Calculated properties

formula  space group  system  theory  result  measured
spinel Y2CdTe4  Fd-3m  -  DFT (r2SCAN)  incompressibility 44 GPa  -
CaBi3O6  R-3  -  r2SCAN+rVV10  difference in reflectivity between polarization directions at a wavelength of 633 nm 5 points  -
Fe$_{12}$As$_{5}$  R32  (0001)-oriented surface  r2SCAN+rVV10  E$_{surf}$ 1.48 J/m2  -
Tb$_{4}$CoAg  F$\bar{4}$3m  -  DFT (r2SCAN)  ratio of the two largest principal plasma energies (smaller/larger) 1; planar-surface α$_{s}$ 40 %; daylight transmittance at a film thickness of 200 nm 0.00 %; localized surface plasmon resonance quality factor −ε$_{1}$/ε$_{2}$ at 555 nm 0.21; reflectance R at λ = 555 nm 58 %; difference in reflectivity between polarization directions at a wavelength of 555 nm 0 points  -
SrPdPtAs$_{2}$  P2$_{1}$/c  -  r2SCAN+rVV10  cell volume per atom 19.7 Å3/atom  -
Li$_{2}$MnCrO$_{4}$  C2/m  -  hybrid DFT (HSE06)  calculated E$_{gap}$ 2.75 eV  -
InSbSe  P$\bar{3}$m1  -  r2SCAN+rVV10 with the gap of HSE06, with independent particles  imaginary part of the film's refractive index at 193 nm 2.19; film refractive index at 193 nm 1.23  -
MgSiO3  Pbca  -  hybrid DFT (HSE06)  calculated minimum vertical gap between the valence and conduction bands 6.77 eV  band gap 8.8 eV (enstatite, 300 K, normal-incidence specular reflectance)
Y$_{2}$TeSe$_{2}$  Immm  -  DFT (r2SCAN)  elastic shear modulus 24 GPa; Young's modulus of elasticity 60 GPa  -
Hf$_{3}$Zr$_{2}$N$_{4}$  C2/m  -  DFT (r2SCAN)  ΔE$_{f}$ -1.73 eV/atom  -
Mg$_{4}$Mo$_{2}$O$_{9}$  P$\bar{3}$c1  -  hybrid DFT (HSE06)  static relative permittivity 19.7  -
CuHg$_{2}$AlSe$_{4}$  I$\bar{4}$2m  -  hybrid DFT (HSE06)  calculated minimum vertical gap between the valence and conduction bands 0.87 eV  -